Computed values

Pb3Zn3S2Se4 (Cm) | HSE06 | atomic volume: 29 Å3/atom
TiCoCuZn (F-43m) | HSE06 | atomic volume: 13 Å3/atom
tetragonal SmAu2Ge2 (I4/mmm, No. 139) | PET-OMat-S (machine-learned potential) | atomic volume: 21 Å3/atom
monoclinic In4PbGe3Te4 (Pm, No. 6), under biaxial strain of +2.25% in the (001) plane | r2SCAN+rVV10 | atomic volume: 34 Å3/atom